First-principles data

At the r2SCAN level, Co4P4Se3S in R3 (+3% biaxial strain in the (11-20) plane) shows a V/N of 14.8 A^3/atom.
According to HSE06+D3(BJ), C16H22O8 in No. 2 has a calculated band gap Eg of 3.97 eV.
At the HSE06@PBE level, AlAsInP in No. 25 (under 1.5 GPa) shows a calculated lowest direct bandgap of 1.954 eV.
At the PBEsol level, FeSc2Sn2Tl4 in No. 139 (at the lattice parameters of Sc2FeAl4Sn2) shows a mean distance to the closest neighbouring atom of 2.568 Å and a mean Tl-site bond distance (CN = 3) of 2.634 Å.